the reaction CH3CHC* → CH2CHC* + H* on Mo(321) by harmonic transition-state theory on optB88-vdW//rev-vdW-DF2 (remark: the same calculation in rev-vdW-DF2 missed its lab check on barriers) -> log₁₀ of the forward rate constant k_f (s⁻¹) at 200 °C 11.6, log₁₀ of the forward rate constant k_f (s⁻¹) at 300 °C 11.8, log₁₀ of the forward rate constant k_f (s⁻¹) at 400 °C 12.0, 300 °C reverse rate constant per site at unit coverages, log10(k/s⁻¹) 3.9
reaction between surface-bound Al(CH₃) and H that leaves Al and CH₄ adsorbed on the (10-15) plane of ruthenium by harmonic transition-state theory on RPBE//rev-vdW-DF2 -> common logarithm of the rate constant of the forward reaction in s⁻¹ per site, at 200 °C and unit coverages -2.4, common logarithm of the rate constant of the forward reaction in s⁻¹ per site, at 300 °C and unit coverages 0.2, common logarithm of the rate constant of the forward reaction in s⁻¹ per site, at 400 °C and unit coverages 2.1, 300 °C reverse rate constant per site at unit coverages, log10(k/s⁻¹) 3.1